According to rev-vdW-DF2, Ru(OH)* on Ru(10-11) has a Bader charge on the adsorbate (net) of -0.08 e, a ΔΦ (after minus before adsorption) at one adsorbate per 0.93 nm² of -0.08 eV and a highest adsorbate normal-mode frequency (harmonic approximation) of 3644 cm⁻¹.

At the r2SCAN+rVV10 level, tBuOH adsorbed on α-quartz SiO2(0001) with 9.7 geminal silanols per nm² (molecularly adsorbed at 0.70 per nm²) shows a Bader charge on the adsorbate (net, positive for electron loss) of 0.05 e and a vacuum level shift upon adsorption of -0.41 eV.

At the rev-vdW-DF2 level, Si2H6 on the (110) surface of molybdenum precovered with 10.7 silicon atoms per nm² (surface cell area 1.12 nm²) shows a Bader charge on the adsorbate (net) of -0.04 e, an adsorption-induced work function shift Δφ of -0.04 eV and a highest adsorbate normal-mode frequency (harmonic approximation) of 2155 cm⁻¹.

At the rev-vdW-DF2 level, O adatom on Ir(111) already carrying 11.6 F atoms/nm² (surface cell area 1.03 nm²) shows a Bader charge on the adsorbate (net) of -0.69 e, an adsorption-induced work function shift Δφ of 0.08 eV and a highest adsorbate normal-mode frequency (harmonic approximation) of 528 cm⁻¹.

According to r2SCAN+rVV10, NH3/Si(100)-(2×1)-Cl (one Cl bonded to each dimer atom) (molecularly adsorbed at 0.85 per nm²) has a Bader charge on the adsorbate (net, positive for electron loss) of 0.02 e and a vacuum level shift upon adsorption of -0.33 eV.

At the r2SCAN+rVV10 level, tBuOH adsorbed on amorphous Al2O3 with 7.2 OH per nm² (molecularly adsorbed at 0.90 per nm²) (remark: one small patch, and a learned potential made the glass; the surface is metastable, as it has a lower form) shows a Bader charge on the adsorbate (net, positive for electron loss) of 0.01 e and a vacuum level shift upon adsorption of -0.88 eV.